gas-phase ion-pair dissociation e⁻ + RuH(CO)$_3$ → Ru(CO)$_3$⁺ + H⁻ + e⁻; CCSD(T)//ωB97X-D3(BJ) (remark: not checked against measurements); reaction threshold energy from thermochemistry at 0 K 9.35 eV
a-In–Ga–Zn–O with cation ratio In:Ga:Zn = 1:1:4, O atom (bonded to 4 Zn; 3.28 Å from the defect) at an O vacancy holding two H (charge +2; as one H on metal and a hydroxyl; the missing O was bonded to 1 Ga and 2 Zn; nearest metals Ga at 1.8 Å, Zn at 1.9 Å, Zn at 2.9 Å, Ga at 3.3 Å and Zn at 3.4 Å); r2SCAN (remark: not checked against measurements; a learned potential made the glass; without the cell's charged background, about 0.2 eV higher per unit of positive charge; with the core hole its sign may differ); initial-state chemical shift of the O 1s binding energy from its mean in the defect-free film 0.10 eV; initial-state contribution to the O 1s binding energy shift, referenced to the same atom with no defect present 0.10 eV
O_i at the Σ3 (112)[1$\bar{1}$0] STGB in CsCl-type NiAl, lowest-energy interstitial site, one solute atom per 0.80 nm²; r2SCAN (remark: not checked against measurements); segregation energy, E$_{seg}$, with the solute at an interstitial site in bulk NiAl as reference (negative for attraction) -1.07 eV
ceria (CeO2) (space group Fm-3m), interstitial Mo; DD-RSH-CAM (remark: this charge state isn't settled); d$_{min}$(Mo–O), q = +6 1.78 Å; d$_{min}$(Mo–O), q = +4 2.11 Å; d$_{min}$(Mo–O), q = +3 2.18 Å; d$_{min}$(Mo–O), q = +2 2.21 Å
O vacancy in the vicinity of the a-InGaZnO$_4$/a-Al$_2$O$_3$ interface, 0.4 Å into the amorphous Al2O3 from interface 2, total charge 0, reaction: the O vacancy + H2 → 2 H on its cations; HSE06 (remark: one path at one site in one model; the H2 is bound to the site; not checked against measurements); saddle-point energy relative to the neutral site and H$_2$ at infinite separation 1.40 eV; formation energy of the final state from the neutral site and gas-phase H$_2$ 0.44 eV
Hf replacing Ga at the 180° (21$\bar{3}$0) DW in wurtzite-phase GaN, IDB* structure, kink-kink separation 2.5 cells, kink-mediated wall motion using the existing kinks, defect charge state q = +1, areal density 1/(87 Å²) on the wall; PBEsol on r2SCAN+rVV10 geometries (remark: not checked against measurements; uncorrected for its images' field, which can attract the wall); binding energy between defect and domain wall, E$_b$ > 0 for attraction 0.126 eV; absolute domain-to-domain energy difference of the defect 0.000 eV
alpha-quartz SiO2 (space group P3221), interstitial N, charge +1, C1 symmetry; PBEsol at r2SCAN's lattice; length of the defect's N-O bond 1.218 Å
Ru(0001) at a terrace loading of 4.0 F/nm², etch step *RuO2 + *F → RuO2F(g) (the Ru is an adatom, and takes F from the terrace), surface area of 1.01 nm² per cell; RPBE//r2SCAN+rVV10 (remark: not checked against measurements; a structure isn't fully relaxed); reaction energy with the products still adsorbed 0.60 eV
[MoF$_5$(H$_2$O)]2− in water, octahedral, spin multiplicity 4; ωB97M-V/SMD//B3LYP-D4 with no outer waters; minimum Mo–F Wiberg bond order 0.41; largest Mo–F Wiberg bond order 0.46; Mo–OH2 Wiberg bond index 0.26
bare amorphous Al2O3, reaction Ru(EtCp)2 → Ru(EtCp)* + EtCp* (Ru(EtCp)2 = bis(ethylcyclopentadienyl)ruthenium), 1.11 nm² cell; rev-vdW-DF2//r2SCAN+rVV10 (remark: r2SCAN+rVV10 missed its lab check on barriers; includes a rearrangement of the surface; one patch of a glass that a learned potential made; the saddle covers only part of the step); E$_a$ from the adsorbed state 2.25 eV
a free-standing (111) film of 5 cation layers cut from cubic P-43m HfO2, at -6% biaxial strain, bare, held to its symmetry; r2SCAN on r2SCAN+rVV10 geometries (remark: not checked against measurements; keeps its phase only while its symmetry is held); difference in vacuum energy level, positively poled face minus negatively poled face -0.32 eV
HCO(ads) → CH(ads) + O(ads) on CoSi$_2$(110) with mixed Co/Si termination; RPBE//rev-vdW-DF2 (remark: not checked against measurements); energy change of the surface reaction, each species adsorbed on its own -1.47 eV
SiHF3 adsorbed on Si/Ti-terminated C54-TiSi2(131) (axes a < b < c); r2SCAN+rVV10//rev-vdW-DF2 (remark: the same calculation in rev-vdW-DF2 missed its lab check; some starts fell apart, so it may be short-lived); adsorption energy E$_{ads}$ (negative = bound) -1.36 eV; E$_{form}$ (ref. HF(g), SiH$_4$(g), H$_2$(g)) -5.52 eV
Si (space group Fd$\bar{3}$m, cubic), ordered alloy with O substituting for 1 of 16 Si atoms, uncharged Imm2 Si$_{15}$O, (111)[11$\bar{2}$] slip system, all stresses but the applied shear relaxed; r2SCAN (remark: the cell distorts with no load, and only one orientation of that was followed); change in volume when sheared to 21% strain -1.3 %; change in volume when sheared to 24.5% strain -2.0 %; change in volume when sheared to 28% strain -2.7 %; change in volume when sheared to 31.5% strain -3.6 %; change in volume when sheared to 35% strain -4.5 %
SiH$_2$F$_2$ adsorbed on the W(110) surface; detailed balance with unit sticking on rev-vdW-DF2 (remark: this method missed its lab check on binding energies); log10 of the rate constant for desorption in s⁻¹ at 200 °C -7.1; log10 of the rate constant for desorption in s⁻¹ at 300 °C -3.0; log10 of the rate constant for desorption in s⁻¹ at 400 °C -0.1
Hg-Cd compound HgCd$_2$ (space group I4/mmm, tetragonal), r2SCAN-relaxed structure; r2SCAN + SOC + Boltzmann transport with a constant relaxation time (remark: the same calculation in r2SCAN missed its lab check on Hall coefficients for a constant mean free path; the mean Hall coefficient's sign depends on the scattering that is assumed); ordinary Hall coefficient for B ∥ a and ω$_{cτ}$ ≪ 1 at 295 K (R$_H$ < 0 for electrons) -0.536 ×10⁻¹⁰ m³/C; ordinary weak-field Hall coefficient at 295 K with the field along the c axis (negative for electron-like carriers) -1.16 ×10⁻¹⁰ m³/C; orientation-averaged normal Hall coefficient at 295 K (low field, negative for n-type conduction) -0.745 ×10⁻¹⁰ m³/C
polar orthorhombic (Pca21) HfO2 with Ba on 3.12% of the cation sites and compensating vacancies on 1.56% of the O sites, (001) film at 0% biaxial strain, one quasi-random Hf31BaO63 cell; r2SCAN (remark: not checked against measurements); mean static relative permittivity at constant strain 22.0; out-of-plane static dielectric constant at fixed strain 23.0; mean electronic dielectric constant 4.69; ε$_{11}$^S (static, a = long axis) 19.8; static dielectric constant along b at fixed strain 23.2; clamped static relative permittivity along the polar axis c 23.0
bare Mo(110), Ti atom (in ClTi; bonded to Cl, and to 4 Mo of the surface) of the adsorbed product of the step TiCl2* → TiCl* + Cl* (earlier: TiCl4 dissociates at its bond to Cl, then the fragment gives Cl to the face), coverage 0.89 per nm²; r2SCAN ΔSCF on r2SCAN+rVV10 geometries (remark: its lab check passed, but had no case like this; its calibration, in a metal, may not carry over; the product may have lower forms; less sure for a transition metal in a compound); Ti 2p3/2 core-electron binding energy (CEBE) from E$_F$ on a scale anchored to one measured line 453.86 eV
(10$\bar{1}$0) 180° domain wall in wurtzite Zn$_{0.667}$Mg$_{0.333}$O, IDB* zigzag wall, one random alloy configuration, 216-site supercell; r2SCAN on r2SCAN+rVV10 geometries (remark: not checked against measurements); domain wall energy density 153 mJ/m²; mean domain-wall motion barrier (rigid planar wall, one step) 215 mJ/m²
ZnInGaO$_4$ (zinc indium gallium oxide) (space group R3m, rhombohedral), iron substitutional on indium (Fe$_{\mathrm{In}}$), ordered cell, q = +2, 3 unpaired spins, no phonon-electron scattering, isotropic average; PBEsol (partly with r2SCAN force constants) + T-matrix and Boltzmann transport (remark: the same calculation in r2SCAN missed its lab check on dopants that give free carriers; the defect's scattering is probably a little low; leaves out scattering by the defect's spin or reorientation; the change in the bonds probably reaches beyond the atoms calculated; the real, disordered material conducts heat much less well); critical defect density n$_c$ for a 10% loss of lattice thermal conductivity (LTC) at 300 K 3.4e+19 cm⁻³; critical defect density n$_c$ for a 50% loss of lattice thermal conductivity (LTC) at 300 K 6.5e+20 cm⁻³
bare Au(111), ordered monolayer of the thiol C10H5F17S (R-SH → RS* + ½ H2, R = 1H,1H,2H,2H-perfluorodecyl), 2.29 molecules per nm², 1 per cell; rev-vdW-DF2 (remark: this kind of calculation missed its lab check; without the metal adatoms that real thiolates bind; such changes were mostly too negative; without the herringbone reconstruction); overlayer-induced change in work function ΔW -0.21 eV
reaction TiBr4* + Si* → TiBr3* + SiBr* on Si-terminated TiSi(210) (axes b < c < a); RPBE//rev-vdW-DF2 (remark: this method puts whole depositions too far uphill); energy change of the surface reaction, each species adsorbed on its own -0.23 eV
the gas-phase dissociative electron attachment e⁻ + SiHFBr2 → SiHFBr⁻ + Br; CCSD(T)//ωB97X-D3(BJ) (remark: not checked against measurements); reaction threshold energy from thermochemistry at 0 K 1.83 eV
polar orthorhombic (Pca21) HfO2 with Al on 6.25% of the cation sites and F on 3.12% of the anion sites, stress-free, one quasi-random Hf30Al2O62F2 cell, single domain, axis 1 the long one and 3 along the polarization as counted from fluorite; r2SCAN+rVV10 (remark: not checked against measurements); elastic stiffness coefficient c11 (Voigt notation) 351 GPa; elastic stiffness coefficient c22 (Voigt notation) 397 GPa; elastic stiffness coefficient c33 (Voigt notation) 402 GPa; elastic stiffness coefficient c23 (Voigt notation) 135 GPa; elastic stiffness coefficient c13 (Voigt notation) 98 GPa; elastic stiffness coefficient c12 (Voigt notation) 133 GPa